crystal	symmetry	system	method	result
Cs2TeO2F4	C2/m	-	PBEsol	Voigt–Reuss–Hill shear modulus 8.72 GPa; Young's modulus (Voigt–Reuss–Hill average) 22.83 GPa; Poisson's ratio (Hill) 0.308; speed of sound (longitudinal, polycrystalline) 2.562 km s⁻¹; speed of sound (shear waves, polycrystal) 1.348 km s⁻¹
Mg2Sc3Pd4	-	thin (0001)-oriented layer, thickness ≈ 9 Å, indices referred to the ordered cell	rev-vdW-DF2	near-Fermi-level density of states (DOS, window half-width ≈ 0.2 eV) 0.698 states/eV per atom